At the r2SCAN+rVV10 level, the potassium iodide (100) (Fm-3m)/cadmium telluride (110) (F-43m) interface shows a work of separation of 0.163 J/m², a d_min (film–substrate) of 3.01 Å and a dipole potential step across the interface of -0.590 eV.
At the a dielectric-dependent hybrid+SOC level, a La0.5Bi0.5Al0.75Sc0.25O3/calcium zirconate heterostructure on PbTiO3(001) (remark: this method failed a lab check: barrier for electrons) shows a band offset CBM(second layer) − CBM(first layer) of 1.24 eV.